First-principles data

r2SCAN gives Mg substituting for W at the (114)[1-10] symmetric tilt grain boundary in C11b WSi2 (substituting for W 0.6 Å from the boundary plane, one solute atom per 0.82 nm²) (remark: not checked against measurements) an energy of the segregated solute minus that of the solute on a substitutional site in bulk WSi2 of -1.41 eV.